MACE-MPA-0 (machine-learned potential) run on Z-phase TaCrN (space group P4/nmm) finished: lowest zone-center optical phonon frequency (negative if imaginary) = 74.68 cm-1
PET-OMat-S (machine-learned potential) run on CaHf2Ir2 (space group I4/mmm) finished: lowest zone-center optical phonon frequency (negative if imaginary) = 105.4 cm-1
EAM (force field) run on MgAu4CuAl2 (space group R-3m, rhombohedral) finished: lowest zone-center optical phonon frequency (negative if imaginary) = 40.33 cm-1
PBEsol run on ordered SrNi2Ge0.5Si0.5 (space group P-3m1, trigonal) finished: lowest zone-center optical phonon frequency (negative if imaginary) = 45.33 cm-1
PBEsol run on K3Cl2I (space group P-3m1, trigonal) finished: lowest zone-center optical phonon frequency (negative if imaginary) = 55.01 cm-1
MACE-MPA-0 (machine-learned potential) run on Zr5TaZn4 (space group P4/mmm, tetragonal) finished: lowest zone-center optical phonon frequency (negative if imaginary) = 55.33 cm-1
PBEsol run on Cs2KRhCl6 (space group Fm-3m, cubic) finished: lowest zone-center optical phonon frequency (negative if imaginary) = 21.23 cm-1
PBEsol run on Au2ZnAl2 (space group Pmmn, orthorhombic) finished: lowest zone-center optical phonon frequency (negative if imaginary) = 49.08 cm-1
PBEsol run on FeCo4Ni8 (space group C2/m) finished: lowest zone-center optical phonon frequency (negative if imaginary) = 104.0 cm-1
EAM (force field) run on CoNi5Cu4 (space group P4/mmm) finished: lowest zone-center optical phonon frequency (negative if imaginary) = 63.15 cm-1
PBEsol run on Pb3CdSSe3 (space group Cm, monoclinic) finished: lowest zone-center optical phonon frequency (negative if imaginary) = 46.84 cm-1
Stillinger-Weber (force field) run on ordered CdS0.2Se0.6Te0.2 (space group R3m, rhombohedral) finished: lowest zone-center optical phonon frequency (negative if imaginary) = 38.25 cm-1
PBEsol run on PdNiGe (space group P-62m, hexagonal) finished: lowest zone-center optical phonon frequency (negative if imaginary) = 96.44 cm-1
PET-OMat-S (machine-learned potential) run on La2YIn3Te6 (space group C2/m, monoclinic) finished: lowest zone-center optical phonon frequency (negative if imaginary) = 40.87 cm-1
PET-OMat-S (machine-learned potential) run on CoCu2Al3 (space group P3m1, trigonal) finished: lowest zone-center optical phonon frequency (negative if imaginary) = 64.49 cm-1
MACE-MPA-0 (machine-learned potential) run on CoAsTe (space group P213, cubic) finished: lowest zone-center optical phonon frequency (negative if imaginary) = 95.85 cm-1
PET-OMat-S (machine-learned potential) run on Ti3Ni2 (space group P4/mmm, tetragonal) finished: lowest zone-center optical phonon frequency (negative if imaginary) = 59.07 cm-1
EAM (force field) run on AgCuAl (space group I4mm, tetragonal) (remark: doubtful: it relaxed to a cell whose proportions differ from the given one's by over 8%) finished: lowest zone-center optical phonon frequency (negative if imaginary) = 149.8 cm-1
PET-MAD-S 1.6 (machine-learned potential) run on Ca3Mg2Al (space group P4/mmm, tetragonal) finished: lowest zone-center optical phonon frequency (negative if imaginary) = 99.15 cm-1
PET-OMat-S (machine-learned potential) run on Ti3ZnAl2 (space group P4/mmm, tetragonal) finished: lowest zone-center optical phonon frequency (negative if imaginary) = 116.1 cm-1
PBEsol run on AgZnPS4 (space group I-4) finished: lowest zone-center optical phonon frequency (negative if imaginary) = 54.30 cm-1, direction-averaged optical dielectric constant = 6.208, isotropically averaged refractive index n(λ → ∞) = 2.491, linear birefringence (e-ray index minus o-ray index) = 0.036
SevenNet-l3i5 (machine-learned potential) run on Hf2Ta2NbC5 (space group I4/mmm, tetragonal) finished: lowest zone-center optical phonon frequency (negative if imaginary) = 77.88 cm-1
SevenNet-l3i5 (machine-learned potential) run on ordered Mn2Ga0.5Al0.5 (space group Cmmm, orthorhombic) (remark: doubtful: it relaxed to a cell whose proportions differ from the given one's by over 8%) finished: lowest zone-center optical phonon frequency (negative if imaginary) = 99.02 cm-1
PBEsol run on TaCo2B4 (space group Immm) finished: lowest zone-center optical phonon frequency (negative if imaginary) = 172.2 cm-1